Simulation summary

crystal, method, calculated band gap [eV], experimental value
tetragonal perovskite strontium tantalum oxynitride, hybrid DFT (HSE06), 2.0, "optical gap = 2.1 eV (powder, diffuse reflectance onset)"